DFT results

1. KEuSi in Cmcm: r2SCAN+rVV10 calculated band-gap energy 0.00 eV